{"formula": "pyrophanite (MnTiO3)", "case": "transition: Néel", "xc": "PBE force theorem, mean field", "Néel point from molecular-field theory with force-theorem exchange constants [K]": 232}